| compound | system | functional | remark | thermochemical threshold energy at 0 K [eV] |
|---|---|---|---|---|
| gas-phase dissociative electron attachment e⁻ + ZnEt(NMe2) → ZnEt + NMe2⁻ | - | B2GP-PLYP-D3(BJ)//ωB97X-D3(BJ) | not checked against measurements | 2.45 |
| the gas-phase dissociative electron attachment e⁻ + InCl3(thf) → InCl3⁻ + THF | thf: tetrahydrofuran | B2GP-PLYP-D3(BJ)//ωB97X-D3(BJ) | not checked against measurements | -1.18 |
| gas-phase EI fragmentation TeCl(NH2) + e⁻ → [Te(NH2)]⁺ + Cl + 2e⁻ | - | r2SCAN-D4//ωB97X-D3(BJ) | not checked against measurements; a ground state's spin is unsure | 10.85 |
| the gas-phase dissociative electron attachment e⁻ + Mo(NtBu)Br → MoBr⁻ + NtBu | - | B2GP-PLYP-D3(BJ)//ωB97X-D3(BJ) | not checked against measurements | 3.69 |
| the gas-phase dissociative electron attachment e⁻ + MoHF2 → MoF2⁻ + H | - | ωB97M-V//ωB97X-D3(BJ) | not checked against measurements; a ground state's spin is unsure | 1.42 |
| gas-phase EI fragmentation BH3(PH3) + e⁻ → [BH2(PH3)]⁺ + H + 2e⁻ | - | PBE0-D3(BJ)//ωB97X-D3(BJ) | not checked against measurements | 10.59 |
| Au(PH3) + Cl⁻ channel of DEA to gaseous AuCl(PH3) | - | B2GP-PLYP-D3(BJ)//ωB97X-D3(BJ) | not checked against measurements | 0.94 |
| dissociative electron ionization of gaseous Mn(O2CH) to rearranged O2CH⁺ + Mn + 2e⁻ | - | ωB97M-V//ωB97X-D3(BJ) | not checked against measurements | 11.07 |
| the gas-phase dissociative ionization e⁻ + AlBr3 → AlBr2 + Br⁺ + 2 e⁻ | - | CCSD(T)//ωB97X-D3(BJ) | not checked against measurements | 15.87 |
| gas-phase dissociative electron attachment e⁻ + CH2tBu → CH3C(CH)(CH3)2 + H⁻ | parent molecule: neopentyl radical | r2SCAN-D4//ωB97X-D3(BJ) | not checked against measurements; a ground state's spin is unsure | 3.81 |
| gas-phase ion-pair formation e⁻ + Ni(MeCp)(allyl) → Ni(MeCp)⁺ + allyl⁻ + e⁻ | - | ωB97M-V//ωB97X-D3(BJ) | not checked against measurements; the double hybrid and the other functionals disagree; a ground state's spin is unsure | 9.13 |
| gas-phase dissociative electron attachment e⁻ + isoprene → CH3CCH2⁻ + C2H3 | parent molecule: 2-methyl-1,3-butadiene | PBE0-D3(BJ)//ωB97X-D3(BJ) | not checked against measurements | 4.23 |
| gas-phase dissociative ionization e⁻ + Hf(OMe)4(PH3) → Hf(OMe)3(PH3)⁺ + OCH3 + 2 e⁻ | - | r2SCAN-D4//ωB97X-D3(BJ) | not checked against measurements | 9.29 |
| gas-phase ion-pair formation e⁻ + SiH2F(NsBu2) → SiH2F⁻ + NsBu2⁺ (rearranged) + e⁻ | - | ωB97M-V//ωB97X-D3(BJ) | not checked against measurements | 7.17 |
| electron-induced heterolytic cleavage GaCl2I → GaClI⁺ + Cl⁻ in the gas phase | - | PBE0-D3(BJ)//ωB97X-D3(BJ) | not checked against measurements | 8.22 |
| the gas-phase dissociative ionization e⁻ + ScH2(OH) → ScH(OH)⁺ + H + 2 e⁻ | - | r2SCAN-D4//ωB97X-D3(BJ) | not checked against measurements | 9.21 |